Simulation summary

1. Y2MgCu2 in P4/mbm, no. 127: r2SCAN meta-GGA λ_ep 0.72, percentage of the electron-phonon coupling constant λ from the three lowest branches 29 %, T_c 3.1 K, superconducting critical temperature T_c (anisotropic calculation) 3.3 K, McMillan superconducting critical temperature 3.4 K, critical temperature T_c estimated with the Allen–Dynes equation 3.6 K